First-principles data

compound & case & method & remark & result \\
\hline
adsorbed HI on Mo(110) with preadsorbed C$_{6}$H$_{6}$ at 1.7 per nm² & A = 1.75 nm² & r2SCAN+rVV10//rev-vdW-DF2 & the same calculation in rev-vdW-DF2 missed its lab check on clean surfaces & surface binding energy of the adsorbate, E$_{b}$ (negative if bound) -0.97 eV \\
trisilylamine adsorbed on GaN(0001), with OH on three in four of the top Ga atoms and H2O on the rest & non-dissociative adsorption, θ = 0.95 nm⁻² & rev-vdW-DF2//r2SCAN+rVV10 & not checked against measurements; the slab has an unscreened polarization field; the surface is metastable, as it has a lower form & adsorption energy, negative when adsorption is favourable -0.43 eV \\
adsorbed Si$_{2}$H$_{6}$ on Me-amd-precovered (1.9 nm⁻²) Ni/Si-terminated NiSi(111) & 1.54 nm² cell, Me-amd: N,N'-dimethylacetamidinate & r2SCAN+rVV10//rev-vdW-DF2 & the same calculation in rev-vdW-DF2 missed its lab check on clean surfaces; an adsorbed state may be short-lived; the search may have missed a lower arrangement of the layer & surface binding energy of the adsorbate, E$_{b}$ (negative if bound) -0.52 eV \\
Ni(EtCp)2 adsorbed on Al/Ni-terminated NiAl(110) precovered with 4.9 C2H5 per nm² & A = 1.64 nm² & RPBE//rev-vdW-DF2 & the same calculation in rev-vdW-DF2 missed its lab check on clean surfaces & surface binding energy of the adsorbate, E$_{b}$ (negative if bound) 0.64 eV; adsorption energy relative to that on the clean surface (positive = destabilized) 0.47 eV \\
O$_{2}$/Ru(10$\bar{1}$5) with 1.8 EtCp nm⁻² preadsorbed & A = 1.69 nm² & r2SCAN+rVV10//rev-vdW-DF2 & the same calculation in rev-vdW-DF2 missed its lab check on clean surfaces; an adsorbed state may be short-lived; it may split as it lands & surface binding energy of the adsorbate, E$_{b}$ (negative if bound) -2.27 eV \\
WF$_{6}$ adsorbed on α-cristobalite SiO$_{2}$(101) with 4.9 Cl per nm² & non-dissociative adsorption, θ = 0.61 nm⁻² & r2SCAN+rVV10 & not checked against measurements & adsorption energy, negative when adsorption is favourable -0.31 eV \\
NH$_{2}$ adsorbed on F-terminated Si(111), with one F on each top Si atom & non-dissociative adsorption, θ = 0.87 nm⁻² & ωB97M-V//r2SCAN+rVV10 & not checked against measurements; an idealized termination & adsorption energy, negative when adsorption is favourable -1.86 eV \\
Rh(hfac)(CO)2 adsorbed on Rh(211) precovered with 10.1 H per nm² & 1.78 nm² cell, hfac: hexafluoroacetylacetonate & RPBE//rev-vdW-DF2 & the same calculation in rev-vdW-DF2 missed its lab check on clean surfaces & surface binding energy of the adsorbate, E$_{b}$ (negative if bound) 0.22 eV \\
NH$_{3}$ on F/Ir(211) at an F precoverage of 12.8 atoms/nm² & A = 1.09 nm² & optB88-vdW//rev-vdW-DF2 & the same calculation in rev-vdW-DF2 missed its lab check on clean surfaces; the layer rearranges into a higher form than its reference, and a lower one may exist & surface binding energy of the adsorbate, E$_{b}$ (negative if bound) -2.19 eV; adsorption energy relative to that on the clean surface (positive = destabilized) -0.76 eV \\